DFT results

When the reaction HfCl4 → HfCl3* + Cl* at a full inhibitor layer of HCOOH (bound by HCOOH → CHO2* + ½ H2; 7.6 per nm²) on bare Ru(0001) surface (1.57 nm² periodic slab model) is calculated with rev-vdW-DF2//r2SCAN+rVV10 (remark: not checked against measurements; from a constrained structure, not a true saddle; the inhibitors move aside, over an unknown barrier), the E_TS relative to the separated reactants is 0.49 eV, the activation energy from the adsorbed state is 1.20 eV and the inhibitor-induced shift in transition-state energy (inhibited minus uninhibited surface, each at its best site) is 2.81 eV.